Crystal; Space group; Method; Isotropic aggregate VP [km/s]; Speed of sound (shear waves, polycrystal) [km/s]; Debye characteristic temperature from elastic data [K]
aluminum gallium telluride (AlGaTe5); I-4, no. 82; PBEsol+D3(BJ)-ATM; 3.274; 2.026; 218.5